DFT results

[PBEsol] SnHf5Se12 (F222, No. 22) (remark: doubtful: the cell and its end members may not have kept one structure): SnSe2–HfSe2 mixing energy (Fdd2 endmembers as reference) = 28.71 meV atom⁻¹